First-principles data

rhombohedral zinc indium sulfide Zn2In2S5 (#160) / PBEsol / lattice parameter c: 45.295 Å [experimental value: c = 46.27 Å (hexagonal, polytype III_a)]
beta-NbPt3 / PBEsol / lattice parameter c: 9.282 Å / unit-cell angle β: 100.69 degrees